Simulation summary

compound & symmetry & experiment & functional & result \\
\hline
silicon monotelluride & Cmc21 & SiTe (amorphous): optical gap = 1.24 eV (mobility edge to mobility edge transition, pump-probe reflectivity) & LDA & calculated energy gap 0.24 eV \\
Ir4Co & R-3m & - & HSE06 & E_form -0.05 eV/atom \\